Simulation summary

5-layer stack of WSe2 in AbA BcB CbC BcB AbA stacking, anion positions in capital letters, lowest atomic plane first by r²SCAN+rVV10 (remark: not checked against measurements) -> ⟨φ⟩_5 − ⟨φ⟩_4 (layer averages of the electrostatic potential at the atoms, numbered from the lowest layer) 39.4 mV, electron transfer into layer 5 from the underlying layer 4 -1.33 ×10¹² cm⁻²
a 5-layer stack of WS2 in AbA BaB CbC BcB CbC stacking, sites lettered from the bottom, anions in capitals by r²SCAN+rVV10 (remark: not checked against measurements) -> ⟨φ⟩_5 − ⟨φ⟩_4 (layer averages of the electrostatic potential at the atoms, numbered from the lowest layer) -6.9 mV, electron transfer into layer 5 from the underlying layer 4 0.06 ×10¹² cm⁻²